First-principles data

## IrCa3N3 [#63]
DFT-r2SCAN results
mean ε2 over 800–2500 nm (interband only, no Drude term): 5.2

## Ta6BaO16 [#38]
DFT-r2SCAN results
splitting of the top two valence bands: 0.12 eV

## TiFrTe2 [#15]
r2SCAN+rVV10 results
electron DOS mass mde: 4.2 m₀
effective DOS Nc (T = 300 K): 2.1e+20 cm^-3
CB1–CB2 separation within the CBM spin channel: 0.41 eV
E_CBM(opposite spin) − E_CBM: 0.26 eV
effective mass of a hole (m*h): 7.4 m₀
hole density-of-states effective mass: 7.3 m₀

## BaAuSb2 [Cmcm]
r2SCAN+rVV10 results
product of resistivity and electron mean free path along the least favourable axis: 135 ×10⁻¹⁶ Ω m²